First-principles data

1. TaGdNaKO5 in P4/nmm, neutral vacant gadolinium site, Gd-rich: r2SCAN unrelaxed formation energy 15.27 eV